| Crystal | Case | Theory | Remark | Vacuum level at the polarization's positive face minus that at its negative face [eV] |
|---|---|---|---|---|
| unsupported 8-cation-layer (101) slab cleaved from ferroelectric o-HfO2 (Pca21) | polar axis c, with 5 H2O taken up on each face per 36 Å² cell | LDA on r²SCAN+rVV10 geometries | not checked against measurements; some molecules are loosely bound and turn easily; sensitive to the arrangement of H | -3.89 |